Simulation summary

HSE06 on r2SCAN geometries run on amorphous Ga-Zn-O with Ga:Zn = 2:1, O atom (bonded to 2 Ga and 1 Zn; 3.81 Å from the defect) at interstitial H (charge -1; as a hydroxyl; nearest metals Ga at 2.4 Å, Zn at 2.5 Å, Zn at 2.7 Å, Ga at 3.2 Å and Ga at 3.2 Å) (remark: such values missed their lab check; a learned potential made the glass; metals trap two of the electrons) finished: ¹⁷O C_Q = 5.16 MHz
LAK on r2SCAN geometries run on non-crystalline In–Ga–Zn oxide with [In]:[Ga]:[Zn] = 2:1:3, O atom (bonded to 1 In, 1 Ga and 1 Zn; 3.03 Å from the defect) at an O vacancy (charge +2; the missing O was bonded to 2 Ga and 2 Zn; nearest metals Ga at 1.9 Å, Zn at 2.4 Å, Ga at 2.4 Å, Zn at 2.5 Å and Zn at 3.6 Å) (remark: such values missed their lab check; a learned potential made the glass; includes a lasting rearrangement of the glass) finished: ¹⁷O C_Q = 5.17 MHz
HSE06 on r2SCAN geometries run on amorphous In-Ga-Zn oxide (In:Ga:Zn = 1:2:1), O atom (bonded to 1 In and 2 Ga; 3.76 Å from the defect) at interstitial H (charge +1; as a hydroxyl; nearest metals Ga at 2.4 Å, Zn at 2.6 Å, Ga at 2.7 Å, Ga at 3.3 Å and In at 3.4 Å) (remark: such values missed their lab check; a learned potential made the glass) finished: ¹⁷O C_Q = 6.32 MHz
LAK on r2SCAN geometries run on non-crystalline InGaZnO4, O atom (bonded to 3 In and 1 Zn; 3.30 Å from the defect) at an O vacancy holding one H (charge -1; as H on metal; the missing O was bonded to 2 In and 1 Zn; nearest metals In at 1.8 Å, In at 1.9 Å, Zn at 2.2 Å, Ga at 2.8 Å and Ga at 3.0 Å) (remark: such values missed their lab check; a learned potential made the glass; the structure isn't a minimum in HSE06; it may ionize in a larger cell; metals trap two of the electrons, and in HSE06 such forms are almost never as stable as charge +1) finished: ¹⁷O C_Q = 1.98 MHz
LAK on r2SCAN geometries run on non-crystalline In–Ga–Zn oxide with [In]:[Ga]:[Zn] = 1:4:1, O atom (bonded to 3 Ga; 3.46 Å from the defect) at an O vacancy holding one H (charge +1; as H on metal; the missing O was bonded to 2 Ga and 1 Zn; nearest metals Ga at 1.7 Å, Ga at 2.2 Å, Zn at 2.7 Å, Ga at 2.9 Å and Ga at 3.5 Å) (remark: such values missed their lab check; a learned potential made the glass) finished: ¹⁷O C_Q = 5.66 MHz
LAK on r2SCAN geometries run on non-crystalline In–Ga–Zn oxide with [In]:[Ga]:[Zn] = 1:3:6, O atom (bonded to 1 Ga and 3 Zn; 3.65 Å from the defect) at an O vacancy holding one H (charge +1; as H on metal; the missing O was bonded to 1 Ga and 2 Zn; nearest metals Zn at 1.8 Å, Ga at 1.8 Å, Ga at 2.8 Å, Zn at 2.9 Å and Zn at 3.4 Å) (remark: such values missed their lab check; a learned potential made the glass) finished: ¹⁷O C_Q = 5.16 MHz
r2SCAN run on amorphous In-Ga-O with In:Ga = 1:5, O atom (bonded to 1 In and 2 Ga at 1.84 to 2.11 Å), pristine structure from quench run 5 (remark: such values missed their lab check; a learned potential made the glass) finished: ¹⁷O C_Q = 4.13 MHz, EFG tensor asymmetry = 0.89
LAK on r2SCAN geometries run on amorphous In-Ga-Zn oxide (In:Ga:Zn = 3:2:1), O atom (bonded to 2 In and 1 Ga; 2.65 Å from the defect) at an O vacancy holding two H (charge 0; as two H on metals; the missing O was bonded to 1 In and 2 Ga; nearest metals Ga at 2.1 Å, In at 2.1 Å, Ga at 2.4 Å, Ga at 3.2 Å and In at 3.7 Å) (remark: such values missed their lab check; a learned potential made the glass) finished: ¹⁷O C_Q = 5.21 MHz
r2SCAN run on amorphous In-Zn-O with In:Zn = 2:1, O atom (bonded to 2 In and 1 Zn at 1.99 to 2.18 Å), pristine structure from quench run 8 (remark: such values missed their lab check; a learned potential made the glass) finished: ¹⁷O C_Q = 3.06 MHz, EFG tensor asymmetry = 0.84
HSE06 on r2SCAN geometries run on amorphous In-Ga-O with In:Ga = 3:1, O atom (bonded to 3 In and 1 Ga; 3.58 Å from the defect) at an O vacancy (charge +2; the missing O was bonded to 4 In; nearest metals In at 2.1 Å, In at 2.2 Å, In at 2.4 Å, In at 2.6 Å and In at 3.5 Å) (remark: such values missed their lab check; a learned potential made the glass; the structure isn't a minimum in HSE06) finished: ¹⁷O C_Q = -2.35 MHz
LAK on r2SCAN geometries run on amorphous Ga-Zn-O with Ga:Zn = 1:1, O atom (bonded to 2 Ga and 1 Zn; 3.94 Å from the defect) at an O vacancy (charge +2; the missing O was bonded to 2 Ga and 2 Zn; nearest metals Ga at 2.2 Å, Zn at 2.4 Å, Zn at 2.5 Å, Ga at 2.6 Å and Ga at 3.2 Å) (remark: such values missed their lab check; a learned potential made the glass) finished: ¹⁷O C_Q = 4.77 MHz
HSE06 on r2SCAN geometries run on amorphous In-Ga-O with In:Ga = 2:1, O atom (bonded to 1 In and 2 Ga at 1.84 to 2.20 Å), pristine structure from quench run 6 (remark: such values missed their lab check; a learned potential made the glass) finished: ¹⁷O C_Q = 5.74 MHz